Simulation summary

The Zn_Al–Y_Al center in alpha-Al2O3 (R-3c) (charge +1, spin 1, about C1 symmetry, nucleus: O with 4 Al at 1.88 to 2.04 Å, 2.45 Å from the atom with the most spin) was studied in DD-PBE0 on HSE06 geometries, where its ¹⁷O isotropic hyperfine coupling constant equals -11.8 MHz, its anisotropic ¹⁷O hyperfine coupling constant b (A∥ = a + 2b) equals -11.3 MHz, its ¹⁷O quadrupole coupling constant equals -1.06 MHz and its atomic spin population (Voronoi partitioning) equals 0.127 electrons.
C–F bond scission of adsorbed CF to C* and F* on Pt(111) was studied in optB88-vdW//rev-vdW-DF2 (remark: the same calculation in rev-vdW-DF2 missed its lab check), where its activation energy from the adsorbed reactant equals 1.80 eV.
Within rev-vdW-DF2, the reaction Ru(tmm)(CO)3* → Ru(CH2C(CH)CH2)(CO)3* + H* on Al-terminated RuAl(100) precovered with 16.1 H per nm² (1.61 nm² cell, tmm: trimethylenemethane) (remark: this method missed its lab check on clean surfaces' barriers) is found to have an activation energy from the adsorbed reactant of 1.28 eV and a ΔΔE_TS (covered − clean, each vs. gas phase) of -0.69 eV.
The V_Zr–Cl complex in ZrSi2 (Cmcm) (Cl at Zr vacancy, 3 Zr and 7 Si neighbours, host Si displaced off lattice sites, vacancy formation included, Cl from HCl releasing H2, elemental Zr reference) was studied in RPBE on rescaled r2SCAN geometries (remark: not checked against measurements), where its solution energy E_sol excluding zero-point energy equals 6.17 eV and its solution energy including r2SCAN zero-point energy equals 6.16 eV.
An O atom (bonded to 2 Zr at 2.11 to 2.18 Å and 1 W at 2.11 Å; 1.8 Å from the defect's centre; 2.0 Å into the orthorhombic Hf0.5Zr0.5O2 from the electrode's outer plane that the polarization points towards) at an O vacancy (2.1 Å into the orthorhombic Hf0.5Zr0.5O2 from the electrode's outer plane that the polarization points towards) in a stack of W(001)/orthorhombic Hf0.5Zr0.5O2/W(001) stack with 6.0 extra O atoms per nm² was studied in r2SCAN ΔSCF (remark: atoms' shifts narrowly missed their lab check; one small model of the interface; the stack has a lower, rebuilt form; the oxide's binding energies are probably too high), where its O 1s CEBE (zero at E_F, scale calibrated to one measured line) equals 530.38 eV.
F diffusion along the Σ13 (31-40)[0001] symmetric tilt grain boundary in hcp Ru was studied in r2SCAN meta-GGA (remark: this method missed its lab check), where its activation enthalpy of diffusion in the [0001] direction, including any defect formation enthalpy equals 1.19 eV, its activation enthalpy of diffusion in the [5-720] direction, including any defect formation enthalpy equals 1.87 eV, its activation energy in the easiest direction minus the bulk value equals -0.75 eV and its activation energy of the triple product sδD_gb minus that of bulk diffusion (easiest direction) equals -2.61 eV.
Interstitial Co in wurtzite AlN (P63mc) (charge -1, no free-carrier scattering, 1e20 defects/cm³, 300 K, relaxation-time approximation) was studied in PBEsol (partly with r2SCAN force constants) + T-matrix and Boltzmann transport (remark: the same calculation in r2SCAN missed its lab check on dopants that give free carriers; the defect's scattering is probably a little low; from a small supercell, whose images affect the defect strongly), where its vibrational frequency below which modes carry 50% of the phonon heat flux equals 3.1 THz and its phonon mean free path (MFP) at which cumulative κ reaches 50% of the total equals 330 nm.
Within ωB97M-V//ωB97X-D3(BJ), the gas-phase protolysis Rh(EtCp)(CO)2 + HCOOH → Rh(HCOO)(CO)2 + EtCpH (EtCpH: 1-ethylcyclopentadiene) (remark: this method missed its lab check on activation energies; part of the path wasn't followed, so the barrier may be higher) is found to have an enthalpic barrier at 298 K from infinitely separated reactants along the singlet reaction path of 93.7 kJ mol⁻¹.
Within RPBE at r2SCAN's lattice, the N_O–F_O center in rutile GeO2 (defect charge 0, point group C2v) is found to have an interatomic distance d_N–Ge from the defect N, averaged over 3 adjacent Ge atoms of 1.818 Å and a shortest F–Ge bond length at the defect of 1.981 Å.
A surface O atom (bonded to H and Si, and to Y of the adsorbate; donating an H bond to O; 0.1 Å above the adsorbate-free surface's top heavy atom) beside intact adsorbed Y(EtCp)3 on low-cristobalite SiO2 (101) facet terminated by single silanols at 4.9/nm² (at a coverage of 0.61/nm²) was studied in r2SCAN ΔSCF on r2SCAN+rVV10 geometries (remark: its lab check passed, but had no case like this), where its O 1s core ionization energy (relative to the vacuum level of the surface with no adsorbate, calibrated using one experimental peak) equals 538.61 eV, its binding energy offset of the oxygen 1s photoemission peak from the substrate's own peak equals 0.64 eV, its O 1s BE shift from the substrate line (initial-state part only) equals 0.68 eV and its screening component of the substrate-referenced oxygen 1s binding-energy shift equals -0.04 eV.
isolated Pd(ads) at step B (triangular microfacet) of Rh(111) was studied in DFT (PBEsol), where its distance to the nearest Rh atom at the step's foot equals 2.59 Å, its AIM atomic charge at the step's foot equals -0.07 e and its magnitude of the Hirshfeld spin moment at the step's foot equals 0.00 μ_B.
aqueous-phase rupture of the Si–O linkage by the HF2⁻ ion in gallium silicate modeled as the cluster SiF3-OGa(OH)2(H2O) (3 additional explicit water molecules, 1 M etchant, associative mechanism) was studied in r2SCAN-D4/SMD//B3LYP-D4 (remark: this method missed its lab check; includes the metal's uptake of water; the metal may hold too few waters; forms with a further bridge, which can be much lower, were left out), where its Gibbs free energy change from the separated reactants to the fourth intermediate (an adduct) at 25 °C equals -31.2 kJ mol⁻¹, its ΔG(TS5, Si-O breaking) at 25 °C relative to separated reactants equals -23.9 kJ mol⁻¹ and its G_rel of the product complex (25 °C, reference: infinitely separated reactants) equals -32.4 kJ mol⁻¹.
Cl on O's site in amorphous Ga-Zn oxide (Ga:Zn = 5:1) (mean over sites) was studied in r2SCAN meta-GGA (remark: a learned potential made the glass; not checked against measurements), where its (+/-) defect level below the bottom of the conduction band equals -0.22 eV.
Within ωB97X-D3(BJ), the reaction of Rh(NH2)2F4 with NH3 to form Rh(NH2)3F3 and HF in the gas phase (remark: spin-contaminated) is found to have a r_Rh–N (new bond in product 1) of 1.98 Å, a Mayer bond order of the first product's new rhodium–nitrogen bond of 0.63 and a Hirshfeld charge of Rh in the first product of 0.63 e.
An In atom (bonded to 7 O; to 6 O without the defect; 2.78 Å from the defect) at interstitial H (charge +1; as a hydroxyl; nearest metals Zn at 2.4 Å, In at 2.7 Å, In at 2.8 Å, Zn at 2.9 Å and Ga at 3.2 Å) in In-Ga-Zn oxide (amorphous, 1:4:1 metal atomic ratio) was studied in HSE06 on r2SCAN geometries (remark: such values missed their lab check, which had only other elements; a learned potential made the glass), where its ¹¹⁵In quadrupolar coupling constant C_Q equals -326 MHz.
The reaction HBr(g) → HBr(surface, split or whole) on restructured clean m-HfO2(001) after adsorption of 11.4 HBr molecules per nm² (cell area 1.05 nm²) was studied in r2SCAN+rVV10 (remark: not checked against measurements; a rebuilt layer, which a real surface needn't reach), where its avg. reaction energy, zero to current coverage equals -1.27 eV and its mean energy change of the reaction on going from 8.5 nm⁻² to this coverage equals -0.67 eV.
Within r2SCAN+rVV10, Sn adatom on free-standing monolayer phosphorene (remark: such values missed their lab check) is found to have a (+/0) defect level above the top of the valence band of 0.37 eV, a (+/0) defect level below the bottom of the conduction band of 0.67 eV and a (+1/0) charge transition level relative to the vacuum level of -4.83 eV.
A surface O atom (bonded to 2 Zr, and to Ti of the adsorbate; level with the adsorbate-free surface's top heavy atom; one of 2 alike) beside reacted TiI4 (split into I3Ti (on O and Zr) and I (on Zr)) on bare monoclinic ZrO2(-111) (coverage 0.75 per nm²) was studied in r2SCAN on r2SCAN+rVV10 geometries (remark: other products may be lower), where its Bader charge on O in the ground state equals -1.26 e, its O Bader charge (core-hole state, incl. hole charge) equals -0.81 e and its range of initial-state O 1s core-level shifts among like atoms (max − min) equals 0.31 eV.
Within r2SCAN on r2SCAN+rVV10 geometries, a surface Cu atom (bonded to O; 1.1 Å below the adsorbate-free surface's top heavy atom; one of 2 alike) beside reacted NF3 (split into NO (with O from the slab, with no bond to the surface) and 3 × F (on Cu)) on clean Cu2O(111) surface (at a coverage of 0.81/nm²) (remark: another termination may be more stable; the surface is metastable, as it has a lower form; includes a rearrangement of the slab; other products may be lower; less sure, as electrons probably drifted into a level that the hole pulls down) is found to have a Cu Bader charge (core-hole state, incl. hole charge) of 0.83 e.
Within transition-state theory on r2SCAN+rVV10, the reaction Al-O + NH3 → Al-NH2 + H-O of one molecule with one Al-O bond in a-LaAlO3 (at one 1.78 Å bond picked for a low transition state and for a low product, with the attacked Al bonded to 4 O, and the leaving O to 3 Al and 1 La at angles of 91°, 92° and 175° to the bond) (remark: not checked against measurements; a learned potential made the glass; other bonds change too; may be several orders of magnitude too high; the search is unsure in glasses with a metal; no tunnelling or back reaction) is found to have a log10 of the rate constant in s⁻¹ from the pre-reaction complex at 25 °C of 0.2 and a common logarithm of the rate per bond in s⁻¹ at sorption equilibrium with 1 bar of gas at 25 °C of 0.2.
A free-standing (111) nanofilm (thickness 0.49 nm) of ScAl (Pm-3m) (5 atomic planes, top and bottom surfaces terminated by aluminum) was studied in r2SCAN meta-GGA (remark: partly reconstructed from the ideal cut; magnetic here, unlike the bulk, perhaps spuriously; functionals differ widely on its moments), where its largest local magnetic moment on any atom equals 0.16 μ_B, its minimum local magnetic moment (negative if antiparallel to the largest) equals -0.01 μ_B and its net magnetic moment per 5-atom cell (sum of atomic moments) equals 0.37 μ_B.
Within optB88-vdW on rev-vdW-DF2 geometries, an ordered monolayer of the thiol C10H5F17S (R-SH → RS* + H*, R = 1H,1H,2H,2H-perfluorodecyl, H* on a surface anion) on bare SnO2(110) in the rutile structure (molecular coverage 3.11 nm⁻², 2 per periodic cell) (remark: this kind of calculation missed its lab check; sensitive to the slab's thickness; such changes were mostly too negative) is found to have a coating-induced vacuum level shift without band bending of -0.22 eV.
Within r2SCAN meta-GGA, a Zn atom (bonded to 4 O; 3.40 Å from the defect) at interstitial H (charge -1; as H on metal; nearest metals Ga at 1.6 Å, Zn at 1.7 Å, Zn at 2.8 Å, Ga at 3.1 Å and Zn at 3.4 Å) in amorphous Ga-Zn oxide (Ga:Zn = 1:2) (remark: such values missed their lab check; a learned potential made the glass; usually not the lowest form at this charge; includes a lasting rearrangement of the glass) is found to have a ⁶⁷Zn NMR quadrupolar coupling parameter C_Q of -26.5 MHz and a η (EFG) of 0.76.
Ag substituting for Ni at the Σ3 (111)[1-10] symmetric tilt grain boundary in CsCl-type NiAl (1.76 solute atoms per nm²) was studied in DFT (PBEsol) (remark: not checked against measurements), where its energy of segregation from the same kind of site in bulk NiAl to the most stable site (negative if bound) equals -0.28 eV.